DFT results

When Ge2SSe3 [C2] (+1.2% equibiaxial strain in (001)) is calculated with SevenNet-0 (machine-learned potential), the elastic strain energy is 0.678 meV atom⁻¹ and the average in-plane stress (σ_xx + σ_yy)/2 (tensile > 0) is 0.313 GPa. When HfNb4C2N3 [R3m] (-1.6% equibiaxial strain in (0001)) is calculated with PET-OMat-S (machine-learned potential), the elastic strain energy is 6.575 meV atom⁻¹ and the average in-plane stress (σ_xx + σ_yy)/2 (tensile > 0) is -5.716 GPa. We ran PBE+D3 on In2GaP2As [Imm2] (+0.75% equibiaxial strain in (001)) and found that its elastic strain energy is 0.835 meV atom⁻¹ and its average in-plane stress (σ_xx + σ_yy)/2 (tensile > 0) is 0.662 GPa. When Mg3ZnO4 [Imm2] (+1% [100] uniaxial strain) is calculated with rigid-ion Morse (force field), the elastic strain energy is 0.183 meV atom⁻¹ and the applied uniaxial stress (σ > 0 for tension) is 0.508 GPa. When SiO2 [Ima2] (-3.6% biaxial strain in the (001) plane) is calculated with non-SCC DFTB (tight binding), the elastic strain energy is 17.09 meV atom⁻¹ and the average in-plane stress (σ_xx + σ_yy)/2 (tensile > 0) is -4.526 GPa. We ran LDA on SiSe2 (silicon diselenide) [Ibam] (-1.5% equibiaxial strain in (100)) and found that its elastic strain energy is 2.465 meV atom⁻¹ and its average in-plane stress (σ_xx + σ_yy)/2 (tensile > 0) is -1.020 GPa. We ran SevenNet-l3i5 (machine-learned potential) on PtAg3 [Pm-3m] (+0.75% equibiaxial strain in (001)) and found that its elastic strain energy is 0.687 meV atom⁻¹ and its average in-plane stress (σ_xx + σ_yy)/2 (tensile > 0) is 0.827 GPa. We ran PET-OMat-S (machine-learned potential) on TiW [Cmmm] (-1% equibiaxial strain in (001)) and found that its elastic strain energy is 2.241 meV atom⁻¹ and its average in-plane stress (σ_xx + σ_yy)/2 (tensile > 0) is -2.300 GPa. We ran PET-MAD-S 1.6 (machine-learned potential) on NaBiTi2O6 (bismuth sodium titanate) [R3] (under uniaxial strain of +1.6% in the [0001] direction, other dimensions fixed) and found that its elastic strain energy is 1.535 meV atom⁻¹ and its applied uniaxial stress (σ > 0 for tension) is 2.569 GPa. When PbPdCo2O4 [P2/m] (-0.75% [010] uniaxial strain) is calculated with PET-OMat-S (machine-learned potential), the elastic strain energy is 0.525 meV atom⁻¹ and the applied uniaxial stress (σ > 0 for tension) is -1.847 GPa. When MgCdS2 [R-3m] (-1.5% equibiaxial strain in (0001)) is calculated with PET-OMat-S (machine-learned potential), the elastic strain energy is 3.753 meV atom⁻¹ and the average in-plane stress (σ_xx + σ_yy)/2 (tensile > 0) is -2.097 GPa. We ran GFN1-xTB (tight binding) on In8P7As [Fmm2] (-1% equibiaxial strain in (001)) and found that its elastic strain energy is 1.234 meV atom⁻¹ and its average in-plane stress (σ_xx + σ_yy)/2 (tensile > 0) is -0.747 GPa. When an isolated sheet of WMoS4 (+1.5% in-plane uniaxial strain perpendicular to the shortest lattice vector, other dimensions fixed) is calculated with CHGNet 0.3.0 (machine-learned potential), the elastic strain energy is 1.274 meV atom⁻¹ and the uniaxial stress (tension positive) is 0.816 N/m. We ran SevenNet-l3i5 (machine-learned potential) on TaNbNi6 [Pmm2] ((100) plane strained biaxially by +1.5%, remaining dimensions unchanged) and found that its elastic strain energy is 7.875 meV atom⁻¹ and its average in-plane stress (σ_xx + σ_yy)/2 (tensile > 0) is 6.527 GPa. When Ba2ZrTiO6 [Pmm2] (+0.75% uniaxial strain along [001]) is calculated with r2SCAN, the elastic strain energy is 0.364 meV atom⁻¹ and the applied uniaxial stress (σ > 0 for tension) is 1.344 GPa. When an isolated sheet of TiSnSe4 (in-plane strain: +1.5%, biaxial) is calculated with PBE, the elastic strain energy is 3.807 meV atom⁻¹ and the average in-plane stress (tensile positive) is 1.010 N/m.